Q: What does r2SCAN+U+rVV10 give for the (111) facet of monoclinic copper(II) chromate (CuCrO$_4$) [C2/c, #15]?
A: The surface formation energy is 0.65 J m⁻².

Q: What does r2SCAN+D4 give for the (021) facet of orthorhombic Sb1 Te3 [Cmcm, #63] (remark: perhaps lowered by a distortion)?
A: The surface formation energy is 0.12 J m⁻².

Task: estimate the r2SCAN+rVV10 result for the (311) facet of cubic In6 Ir1 Li5 Pd4 [F$\bar{4}$3m, #216].
Answer: surface formation energy 1.22 J m⁻²

Task: estimate the r2SCAN result for the (110) facet of tetragonal Be1 Mg1 S2 [I$\bar{4}$2d, #122].
Answer: surface formation energy 0.64 J m⁻²

Task: estimate the r2SCAN+D4 result for the (0001) facet of trigonal bismuth (Bi) [P$\bar{3}$m1, #164].
Answer: surface formation energy 0.21 J m⁻²
Experiment gives Bi (phase not stated) a mean surface energy of 0.5 J/m² (513 K).

Q: What does r2SCAN give for the (001) facet of tetragonal Co2 Pa1 Si2 [I4/mmm, #139]?
A: The surface formation energy is 2.16 J m⁻².

Task: estimate the r2SCAN result for the (10$\bar{1}$1) facet of hexagonal K1 O3 W1 [P6$_3$/mmc, #194].
Answer: surface formation energy 1.02 J m⁻²

Task: estimate the r2SCAN+U result for the (120) facet of orthorhombic LuFeO$_3$ [Pnma, #62].
Answer: surface formation energy 1.57 J m⁻²

Q: What does r2SCAN give for the (110) surface of Mg2ZnF6 [P42/mnm]?
A: The surface formation energy is 0.70 J m⁻².

Task: estimate the r2SCAN result for the (101) surface of Ba2LaAlO5 [I4/mcm] (remark: perhaps lowered by a distortion).
Answer: surface formation energy 0.62 J m⁻²

Task: estimate the r2SCAN result for the (101) surface of CuAlSn2As4 [I-42m].
Answer: surface formation energy 0.81 J m⁻²

Task: estimate the r2SCAN result for the (21$\bar{3}$0) facet of hexagonal Al3 B1 C1 [P6$_3$cm, #185].
Answer: surface formation energy 1.88 J m⁻²